Computed values

RPA@PBEsol predicts that SrFe2C2 (strontium iron carbide) [I4/mmm] (remark: doubtful: it includes the strain energy of another functional's geometry) has an energy of formation of -0.01 eV per atom.

PET-OMat-S (machine-learned potential) predicts that BaCa2Br6 (barium calcium bromide) [P-31m] (uniaxial [0001] strain of -1.2%) (remark: without LO-TO splitting) has a top optical phonon of 193 cm⁻¹.

DFT-PBEsol gives the Mg-Hf-Sn compound MgHf2Sn [P4/mmm] an elastic constant C13 of 74.47 GPa, an elastic constant C33 of 142.9 GPa, an elastic constant C44 of 79.75 GPa, a Poisson's ratio (Hill average) of 0.272, a longitudinal speed of sound in a polycrystal of 4.105 km/s and a transverse speed of sound in a polycrystal of 2.296 km/s.

DFT (r2SCAN) gives YInCu2O4 (yttrium indium copper oxide) [R-3m] (2/2 superlattice) a volume of 14.6 Å³ per atom.